First-principles data

tetragonal Ge2Si3Sn in I-4m2, No. 119 / LDA / volume: 22.5 Å³ per atom
trigonal BiK3O9Ta2 in P-3m1, No. 164 / PBEsol / volume: 13.2 Å³ per atom
monoclinic Br4HgIn2Pb in C2/m, No. 12 / optB88-vdW / volume: 34.3 Å³ per atom
orthorhombic FeIn2RuSc2 in Amm2, No. 38, +2.4% uniaxial strain along [100] / r2SCAN+rVV10 / volume: 17.7 Å³ per atom